Calculations on anatase HfO2 in I41/amd with LDA (remark: doubtful: it includes the strain energy of another functional's geometry) yield an energy relative to the P21/c structure of 71.38 meV/atom.